formula  symmetry  case  theory  result
SnPb5SeTe5  Pm  -  SCAN+rVV10  calculated minimum vertical band gap 0.484 eV
Ba3PbW2O6F8  P1  -  r²SCAN0  calculated minimum vertical band gap 5.889 eV
Ba5Bi2OSe  P4/mmm  -  HSE03  calculated minimum vertical band gap 0.910 eV
Na2CdSTe  P3m1  -  B3PW91  calculated minimum vertical band gap 2.515 eV
ordered Sn0.5Ge0.5Te2  P-42c  -  r²SCAN0  calculated minimum vertical band gap 0.377 eV
Sn3PbO8  Pm  +2% biaxial strain in the (001) plane  CAM-B3LYP  calculated minimum vertical band gap 4.746 eV; median energy of optical transitions 12.34 eV
CsAuHgO2  Cmme  -  HSE06  calculated minimum vertical band gap 1.992 eV
GaLuO3  Cmcm  -  HSE06  calculated minimum vertical band gap 5.166 eV
Cu2ZnSnS2Se2  P1  -  HSE06  calculated minimum vertical band gap 1.064 eV
ordered In0.5Al0.5P0.5As0.5  P3m1  -  HSE06  calculated minimum vertical band gap 1.931 eV
Ca2BiTaO6  Fm-3m  -  HSE06  calculated minimum vertical band gap 2.931 eV; directionally averaged hole effective mass (harmonic mean) 0.338 m₀
ordered Cd0.8Zn0.2S  I-4m2  -  HSE06  calculated minimum vertical band gap 2.261 eV; median energy of optical transitions 6.992 eV
ordered Ba0.5Ca0.5TiO3  P4/mmm  -  LC-ωPBE  calculated minimum vertical band gap 8.611 eV
H2Mg2O3  P-3m1  -  QSGW  calculated minimum vertical band gap 8.226 eV
tetragonal perovskite potassium niobium oxide  -  under biaxial strain of +2% in the (110) plane  HSE06  calculated minimum vertical band gap 3.733 eV; E_strain 6.242 meV atom⁻¹; average in-plane stress (tensile positive) 4.139 GPa
Hf5S2Se6Te2  P3m1  +2.4% biaxial strain in the (0001) plane, other dimensions held  LAK  calculated minimum vertical band gap 0.625 eV